Calculations on Ba2CuZnFe2F14 (C2/c) with r²SCAN+U yield an avg. Bader charge (Ba) of 1.76 e, an avg. Bader charge (Cu) of 1.45 e, an avg. Bader charge (Zn) of 1.55 e, an avg. Bader charge (Fe) of 2.13 e and an avg. Bader charge (F) of -0.77 e.